crystal & space group & case & method & remark & result \\
\hline
Sr2AgPdNi2Au6 & C2 & - & r²SCAN & - & mean separation ⟨d⟩ between gold and its 6 closest neighbors 2.749 Å; mean separation ⟨d⟩ between nickel and its 6 closest neighbors 2.697 Å \\
CrCo5As & P4/mmm & Rh substituting for Co (12-fold site), 1 in 20 & r²SCAN & doubtful & a-axis lattice constant 3.635 Å; c-axis lattice parameter 6.309 Å; average distance from the dopant site to its 12 nearest neighbors 2.539 Å; relative change in volume per atom 1.968 % \\
Ba2Sr6Au & Fm-3m & (111) surface, 21.1 Å film & r²SCAN+SOC & - & γ$_{surf}$ 0.33 J/m2 \\
CuNiYSi$_{2}$ & I-4m2 & neutral antisite copper on the nickel sublattice (Cu$_{\mathrm{Ni}}$), supercell size: 25 atoms, reference: pure elements & mBEEF & doubtful: it includes the strain energy of another functional's geometry & formation enthalpy 0.52 eV \\
SnGe$_{4}$SiN$_{8}$ & F-43m & neutral oxygen interstitial (O$_{\mathrm{i}}$), supercell size: 28 atoms, reference: pure elements & vdW-DF-C09 & doubtful: it includes the strain energy of another functional's geometry & formation enthalpy 0.76 eV \\
Ni$_{2}$PtIrSi$_{4}$ & Pm & silicon-site arsenic (As$_{\mathrm{Si}}$) (next to 2 Ir, 2 Ni, 2 Pt and 2 Si), 12.5% As-doped & DFT-LDA & - & density of electronic states g(E) within roughly 0.4 eV on either side of the Fermi level 0.307 states/eV per atom \\
Ba2VO4 & P21/c & Se substituting for O (site 3 of 4), 1 in 16 & vdW-DF-cx & - & total magnetic moment per cell 4 μB; maximum atom-resolved spin moment 0.971 μB \\
Ca$_{4}$Sr$_{3}$Ba$_{2}$ & C2/m & neutral vacant strontium site (Va$_{\mathrm{Sr}}$) (next to 3 Ba, 7 Ca and 2 Sr), supercell of 36 atoms & HSE & - & density of electronic states g(E) within roughly 0.4 eV on either side of the Fermi level 1.098 states/eV per atom \\